First-principles data

DFT (r2SCAN) gives PaSc3Ru3 (R3m) a Ru quadrupolar coupling magnitude of 161 MHz and a highest nuclear quadrupole resonance frequency of ruthenium of 47.9 MHz.
DFT (r2SCAN) predicts that orthorhombic ScNiRhCu (No. 47) has a Cu quadrupolar coupling magnitude of 16.7 MHz and a highest nuclear quadrupole resonance frequency of copper of 9.57 MHz.
DFT (r2SCAN) gives ZrCuAg (P-6m2) a Cu quadrupolar coupling magnitude of 22.2 MHz, a highest nuclear quadrupole resonance frequency of copper of 11.1 MHz, a principal component of the electric field gradient at the silver site of 9.36 ×10²¹ V/m² and an asymmetry parameter η of the Ag EFG tensor of 0.00.
DFT (r2SCAN) gives orthorhombic CaBi2NbO8 (No. 65) a Bi quadrupolar coupling magnitude of 169 MHz, a highest nuclear quadrupole resonance frequency of bismuth of 27.1 MHz, a principal component of the electric field gradient at the niobium site of 12.4 ×10²¹ V/m², an asymmetry parameter η of the Nb EFG tensor of 0.29, a Nb quadrupolar coupling magnitude of 95.8 MHz and a highest nuclear quadrupole resonance frequency of niobium of 15.9 MHz.
DFT (r2SCAN) predicts that rhombohedral LaMg2Cu2Ge2 (No. 166) has a Mg quadrupolar coupling magnitude of 1.83 MHz, a highest nuclear quadrupole resonance frequency of magnesium of 0.550 MHz, a principal component of the electric field gradient at the copper site of 3.80 ×10²¹ V/m², an asymmetry parameter η of the Cu EFG tensor of 0.00, a Cu quadrupolar coupling magnitude of 20.2 MHz and a highest nuclear quadrupole resonance frequency of copper of 10.1 MHz.
DFT (r2SCAN) gives monoclinic BeAlH5 (No. 4) an Al quadrupolar coupling magnitude of 1.13 MHz and a highest nuclear quadrupole resonance frequency of aluminum of 0.334 MHz.
DFT (r2SCAN) predicts that SrPtIn2 (Cmcm) has an In quadrupolar coupling magnitude of 170 MHz and a highest nuclear quadrupole resonance frequency of indium of 28.2 MHz.
DFT (r2SCAN) predicts that hexagonal InTiSe2 (No. 187) has a Ti quadrupolar coupling magnitude of 19.8 MHz, a highest nuclear quadrupole resonance frequency of titanium of 4.25 MHz, a principal component of the electric field gradient at the selenium site of 3.37 ×10²¹ V/m² and an asymmetry parameter η of the Se EFG tensor of 0.00.
DFT (r2SCAN) gives triclinic MgAu8Al2 (No. 2) an Al quadrupolar coupling magnitude of 2.96 MHz and a highest nuclear quadrupole resonance frequency of aluminum of 0.835 MHz.
DFT (r2SCAN) predicts that La2CoPt3Si4 (P-4m2) has a Co quadrupolar coupling magnitude of 33.8 MHz and a highest nuclear quadrupole resonance frequency of cobalt of 7.24 MHz.
DFT (r2SCAN) predicts that monoclinic Rb2BaThO4 (No. 10) has a Th quadrupolar coupling magnitude of 4066 MHz and a highest nuclear quadrupole resonance frequency of thorium of 1209 MHz.
r2SCAN+U predicts that monoclinic LiCeIn2Cl6 (No. 12) has an In quadrupolar coupling magnitude of 27.3 MHz and a highest nuclear quadrupole resonance frequency of indium of 4.36 MHz.